| compound | symmetry | system | method | remark | result |
|---|---|---|---|---|---|
| hydroxylated α-cristobalite SiO2(101) (single silanols, 4.9 OH/nm²) | - | band of the C-O stretch of O bonded to C and Hf (mixed with the rock of CH3 bonded to C; the lower in wavenumber of 2 such; 2 modes per cell) at the reacting site after the step O-H* + Hf(OiPr)4 → O-Hf(OiPr)3* + iPrOH, cell area 1.6 nm² | PBEsol | such values missed their lab check in r2SCAN+rVV10; another conformer than in r2SCAN+rVV10; the product may have lower forms | harmonic wavenumber (intensity-weighted mean) 988 cm-1 |
| monolayer WSe2 capped with amorphous HfO2 | - | O atom (bonded to 1 Se at 1.72 Å and 1 Hf at 2.12 Å with an angle of 155°; 0.0 Å from the defect's centre; 0.3 Å into the amorphous HfO2 from the interface) at an O dangling bond (backed by one Hf) (charge +1; 0.3 Å into the amorphous HfO2 from the interface) in a stack | HSE06 ΔSCF on HSE06+D3(BJ) geometries | atoms' shifts narrowly missed their lab check; one small model of the interface; includes a wider rearrangement of the stack; atoms move off their sites | core-level O 1s binding-energy shift (relative to the same atom without the defect) 0.61 eV |
| non-crystalline InGaZnO4 formed by cooling at 3 kelvin per picosecond | - | O atom (bonded to 1 In, 1 Ga and 1 Zn; 2.73 Å from the defect) at an O vacancy holding one H (charge -1; as H on metal; the missing O was bonded to 1 In, 1 Ga and 2 Zn; nearest metals Zn at 1.3 Å, Ga at 1.9 Å, Zn at 1.9 Å, In at 2.6 Å and Ga at 3.2 Å) | r2SCAN | not checked against measurements; a learned potential made the glass; it may ionize in a larger cell; metals trap two of the electrons, and in HSE06 such forms are almost never as stable as charge +1; without the cell's charged background, about 0.2 eV higher per unit of positive charge; with the core hole its sign may differ | initial-state O 1s binding-energy shift (relative to its element's mean in the defect-free film) -0.50 eV; initial-state O 1s binding-energy shift (relative to the same atom without the defect) -0.22 eV |
| CaF2 | Fm-3m | Br migration by the interstitial mechanism, path: the lowest for long-range travel, charge +1 | r2SCAN | not checked against measurements | migration barrier at a hydrostatic volume change of -1.5% 1.039 eV; migration barrier at a hydrostatic volume change of +1.5% 1.109 eV; migration barrier at -2% biaxial strain in the (001) plane in the most favourable orientation 1.090 eV; migration barrier at +2% biaxial strain in the (001) plane in the most favourable orientation 1.170 eV; migration barrier at -1% strain under uniaxial stress along [110] in the most favourable orientation 1.137 eV; migration barrier at +1% strain under uniaxial stress along [110] in the most favourable orientation 1.128 eV |